crystal & symmetry & system & method & result \\
\hline
ZrNi5As & P4/mmm & Sn substituting for As, 1 in 4 & vdW-DF-cx & D(E) averaged from about 0.4 eV below to about 0.4 eV above E$_{F}$ 0.422 states/eV per atom \\
Rh$_{8}$ScSn$_{15}$ & Imm2 & - & PBEsol & D(E) averaged from about 0.4 eV below to about 0.4 eV above E$_{F}$ 0.394 states/eV per atom \\
ordered W$_{0.25}$Mo$_{0.75}$Ge$_{1.25}$Si$_{0.75}$ & P4mm & - & r2SCAN+SOC & D(E) averaged from about 0.4 eV below to about 0.4 eV above E$_{F}$ 0.163 states/eV per atom \\
W4Mo2C3 & Cm & neutral W vacancy (site 1 of 3), 27-atom cell & MS-PBEl & D(E) averaged from about 0.4 eV below to about 0.4 eV above E$_{F}$ 0.491 states/eV per atom \\
IrPtNi4Al6 & P1 & Hg substituting for Al (site 4 of 6), 1 in 18 & PBEsol & D(E) averaged from about 0.4 eV below to about 0.4 eV above E$_{F}$ 0.388 states/eV per atom \\
Au$_{6}$Si & P4/mmm & neutral silicon monovacancy, 28-atom simulation cell & HSE06 & D(E) averaged from about 0.4 eV below to about 0.4 eV above E$_{F}$ 0.244 states/eV per atom \\
PtNi$_{3}$Ge$_{2}$ & P4mm & gallium at the germanium position (next to 5 Ni and 4 Pt), doped with 12.5% gallium & PBEsol & D(E) averaged from about 0.4 eV below to about 0.4 eV above E$_{F}$ 0.279 states/eV per atom \\
Rh$_{3}$Ga$_{2}$Al$_{2}$ & R$\bar{3}$m & zinc at the aluminum position, 1 of 8 replaced & r2SCAN+SOC & D(E) averaged from about 0.4 eV below to about 0.4 eV above E$_{F}$ 0.406 states/eV per atom \\
FeCoNi3 & P3m1 & Ru substituting for Co (next to 6 Co, 3 Fe and 3 Ni), 12.5% Ru & OFR2 & D(E) averaged from about 0.4 eV below to about 0.4 eV above E$_{F}$ 1.165 states/eV per atom; spin polarisation near the Fermi level -47.96 %; total spin moment per cell 44.94 Bohr magnetons; highest spin magnetic moment among all atomic sites 2.511 Bohr magnetons \\
Ta$_{3}$Mo$_{2}$Rh & P4/mmm & chromium at the molybdenum position, 1 of 8 replaced & PBEsol & D(E) averaged from about 0.4 eV below to about 0.4 eV above E$_{F}$ 0.661 states/eV per atom \\
CsAgF3 & Cmmm & - & PBEsol & D(E) averaged from about 0.4 eV below to about 0.4 eV above E$_{F}$ 0.263 states/eV per atom \\
Sc$_{6}$Sb$_{2}$P & P$\bar{6}$2m & indium at the antimony position, doped with 25% indium & r²SCAN & D(E) averaged from about 0.4 eV below to about 0.4 eV above E$_{F}$ 1.075 states/eV per atom \\
AgCuAu$_{2}$Sn$_{2}$ & Cmme & - & r2SCAN+D3(BJ)+SOC & D(E) averaged from about 0.4 eV below to about 0.4 eV above E$_{F}$ 0.303 states/eV per atom \\
GaAl$_{2}$N$_{2}$P & P3m1 & - & PBEsol & D(E) averaged from about 0.4 eV below to about 0.4 eV above E$_{F}$ 0.085 states/eV per atom; arithmetic mean of the Voigt and Reuss shear moduli 65.14 GPa; Young's modulus (Voigt–Reuss–Hill average) 168.4 GPa; elastic tensor component C$_{11}$ 224.8 GPa; elastic tensor component C$_{12}$ 78.90 GPa; elastic tensor component C$_{13}$ 86.53 GPa \\
Cs$_{5}$Hg$_{19}$ & I4/m & indium at the mercury position (4-fold site), 1 of 19 replaced & r²SCAN & D(E) averaged from about 0.4 eV below to about 0.4 eV above E$_{F}$ 0.433 states/eV per atom \\
orthorhombic SrCuO$_{2}$ & - & lanthanum at the strontium position, 1 of 8 replaced & N12 & D(E) averaged from about 0.4 eV below to about 0.4 eV above E$_{F}$ 0.234 states/eV per atom \\